When a (10-10) film of Fe6Co5Ni (thickness ≈ 10 Å, indexed as {211} in the underlying cubic cell, Pt substituted for the outermost Fe) is calculated with HSE, the magnetic moment per atom is 2.14 μB/atom.
We ran BEEF-vdW on the (001) face of tetragonal Fe4Zn3 (I4/mmm, #139) (10.0 Å thin film) and found that its magnetic moment per atom is 1.09 μB/atom.
We ran HSE12s on a (001) film of Cr2TeO6 (with a thickness of about 9 Å) and found that its magnetic moment per atom is 0.44 μB/atom.
We ran r²SCAN on the (0001) face of trigonal MnPt2Ni9 (P-3m1, #164) (12.4 Å thin film) and found that its magnetic moment per atom is 0.97 μB/atom.
When the (100) surface of CrIr2Rh (I-4m2) (5.6 Å film) is calculated with r²SCAN, the magnetic moment per atom is 0.63 μB/atom.
When the (001) face of orthorhombic LaCrS3 (Pnma, #62) (6.5 Å thin film) is calculated with optB88-vdW, the magnetic moment per atom is 0.60 μB/atom.
We ran r²SCAN on orthorhombic MnCoCuNi (Pmmm, #47) and found that its magnetic moment per atom is 1.57 μB/atom.
When the (110) surface of MnAl4 (I4/m) (13.2 Å film) is calculated with WC, the magnetic moment per atom is 0.38 μB/atom.
We ran HSE on the (110) face of tetragonal Mn3Fe3Ni4 (P4/mmm, #123) (3.5 Å thin film) and found that its magnetic moment per atom is 2.60 μB/atom.
When a (100) film of NbPt (about 9 Å thick, with V for the outermost Nb) is calculated with r²SCAN, the magnetic moment per atom is 0.58 μB/atom.
When cubic VCrMnSi (F-43m, #216) is calculated with r²SCAN (remark: doubtful), the magnetic moment per atom is 0.50 μB/atom.
When a (11-20) film of Pt7Ni2 (~7 Å slab cut parallel to the {211} planes of the cubic parent structure) is calculated with LDA, the magnetic moment per atom is 0.32 μB/atom.
When tetragonal LaNi9In2 (P4/mbm, #127) is calculated with AM05, the magnetic moment per atom is 0.00 μB/atom.
When rhombohedral Fe2Co3 (R-3m, #166) is calculated with optPBE-vdW (remark: not the ground state), the magnetic moment per atom is 1.68 μB/atom.
When monoclinic MnFeCo3Ni3 (C2/m, #12) is calculated with GGA-PBEsol, the magnetic moment per atom is 1.37 μB/atom.
When a (100) film of PdNi4 (~7 Å slab cut parallel to the {211} planes of the cubic parent structure) is calculated with WC, the magnetic moment per atom is 0.61 μB/atom.
When tetragonal YFeB (P4/nmm, #129) is calculated with GGA-PBEsol, the magnetic moment per atom is 0.28 μB/atom.
We ran PBEsol+SOC on the (100) surface of VNiSi (Pnma) (8.9 Å film) and found that its magnetic moment per atom is 0.15 μB/atom.
We ran DD-r2SCANH on orthorhombic CsRbNiCl5 (Imm2, #44) and found that its magnetic moment per atom is 0.12 μB/atom.
When rhombohedral BaOsF6 (R-3, #148) is calculated with r²SCAN, the magnetic moment per atom is 0.25 μB/atom.
When the (100) surface of Pt2NiZn (I4/mmm) (9.7 Å film) is calculated with HSE, the magnetic moment per atom is 0.40 μB/atom.
When the (110) face of monoclinic K2RuBr6 (C2/m, #12) (11.7 Å thin film) is calculated with r2SCAN+D3(BJ), the magnetic moment per atom is 0.22 μB/atom.
When the (110) face of monoclinic InMnI3 (C2/m, #12) (8.5 Å thin film) is calculated with HSE (remark: not the ground state), the magnetic moment per atom is 1.00 μB/atom.
When monoclinic Ni5Cu2 (C2/m, #12) is calculated with GGA-PBEsol, the magnetic moment per atom is 0.33 μB/atom.
We ran r2SCAN+rVV10 on the (110) surface of CoNi4 (I4/m) (11.6 Å film) and found that its magnetic moment per atom is 0.99 μB/atom.
When Co3Ga2 (P4/mmm) is calculated with HSE03 (remark: doubtful: the cells may be in different spin or electronic states, so their differences needn't come from the stated change), the magnetic moment per atom is 0.75 μB/atom.
When the (110) surface of Zr4CrZn3 (P4/mmm) (9.3 Å film) is calculated with HSE, the magnetic moment per atom is 0.09 μB/atom.
We ran LDA+U on monoclinic NiC2N2SeS (Cm, #8) and found that its magnetic moment per atom is 0.29 μB/atom.
When a (100) film of SrMnRhGe2 (with a thickness of about 8 Å) is calculated with HSE, the magnetic moment per atom is 0.71 μB/atom.
When the (10-10) surface of C14 TiZn2 (P63/mmc) (8.6 Å film) is calculated with HSE, the magnetic moment per atom is 0.50 μB/atom.
We ran r²SCAN on the (110) face of cubic VMnRuZn (F-43m, #216) (6.2 Å thin film) (remark: doubtful) and found that its magnetic moment per atom is 0.55 μB/atom.
We ran GGA-PBEsol on orthorhombic EuCoO3 and found that its magnetic moment per atom is 1.20 μB/atom.